First-principles data

* a free-standing (001) film of 6 cation layers cut from polar orthorhombic (Pca21) HfO2, polar axis c, 1×2 cell, with 2 × (OH⁻ added on the positive face and H⁺ added on the negative face), doped with 1 Ca for Hf and 1 O vacancy per 52 Å² cell, dopants in the outermost cation layer at the polarization's negative face: r2SCAN on r2SCAN+rVV10 geometries (remark: not checked against measurements) solution energy (taking up rock-salt CaO and giving off monoclinic HfO2) -0.952 eV per Ca
* an isolated pair of neutral In and Sb atoms, lowest electronic state found, spin-unrestricted: scalar-relativistic r2SCAN S² expectation value at an internuclear distance of 1.4 Å 0.00, S² expectation value at an internuclear distance of 1.5 Å 0.00, S² expectation value at an internuclear distance of 1.6 Å 0.00, S² expectation value at an internuclear distance of 1.8 Å 0.00, S² expectation value at an internuclear distance of 2 Å 0.00, S² expectation value at an internuclear distance of 2.2 Å 2.01
* (415̄4) twin interface in TaN (WC type): RPBE (remark: not checked against measurements; a lower structure may exist) grain boundary energy per unit area 2.909 J/m^2
* gas-phase reaction InF2(OH) → InF(OH) + F: a collision-limit estimate on CCSD(T)//PBE0-D3(BJ) (remark: not checked against measurements) log10 of the upper limit to the high-pressure-limit rate constant (s⁻¹) at 200 °C -31.1, log10 of the upper limit to the high-pressure-limit rate constant (s⁻¹) at 300 °C -22.7, log10 of the upper limit to the high-pressure-limit rate constant (s⁻¹) at 400 °C -16.8
* O vacancy that has trapped two H in amorphous In–Ga oxide of composition In:Ga = 1:2: DFT (r2SCAN) (remark: a learned potential made the glass; not checked against measurements) σ over sites of the H insertion energy per atom, from H₂ gas into the vacancy, empty charge state 0, filled charge state 0, E_F = CBM 0.13 eV, σ over sites of the H insertion energy per atom, from H₂ gas into the vacancy, empty charge state +2, filled charge state 0, E_F = CBM 0.50 eV
* Ga₂O₃ (amorphous), Ga atom (bonded to 5 O at 1.89 to 2.06 Å), quenched structure 1, no defects: DFT (r2SCAN) (remark: such values missed their lab check; a learned potential made the glass) NQCC C_Q for Ga-71 -6.7 MHz, asymmetry parameter η of the electric field gradient tensor 0.79
* gaseous Cu(OtBu)⁺, doublet, cation of: (tert-butoxo)copper: ωB97X-D3(BJ) zero-point energy E_ZP 3.377 eV
* aqueous [CrO2F2], tetrahedral, singlet: ωB97M-V/SMD//B3LYP-D4 with no outer waters energy of the highest occupied molecular orbital -12.575 eV, lowest unoccupied molecular orbital (LUMO) energy (state may be diffuse) -2.466 eV, implicit-solvent free energy of solvation -11.0 kJ/mol, electric dipole moment (μ) 0.34 D